Simulation summary

DD-RSH-CAM gives an As-for-Ga substitution in ordered Ga$_{0.75}$Al$_{0.25}$P (P$\bar{4}$3m) (ordered alloy) (remark: this charge state isn't settled) a minimum As–P interatomic distance in charge state -1 of 2.42 Å and a Δr(As) from the lattice site, q = -1 of 0.19 Å.